DFT results

With hybrid DFT (HSE06), we obtain for a Ga–Ga defect pair (Ga_Zr–Ga_Zr) in monoclinic ZrO2 (charge -1, spin 1/2, about C1 symmetry, nucleus: Zr with 7 O at 2.03 to 2.29 Å, 2.2 Å from the atom with the most spin) (remark: this charge is never the stable one; the isotropic part lacks core polarization) an axial ⁹¹Zr hyperfine coupling b (A∥ = a + 2b) of -1.29 MHz. With PBEsol on HSE06 geometries, we obtain for an Y–N defect pair (Y_Zr–N_O) in ordered Hf0.5Zr0.5O2 (Pc) (polar orthorhombic phase, Hf and Zr in alternate (001) planes, charge +3, spin 1/2, on the O site with 1 Hf and 2 Zr at a mean 2.11 Å, about C1 symmetry, nucleus: Zr with 7 O at 2.07 to 2.36 Å, 3.2 Å from the atom with the most spin) (remark: the isotropic part lacks core polarization) an axial ⁹¹Zr hyperfine coupling b (A∥ = a + 2b) of -3.41 MHz.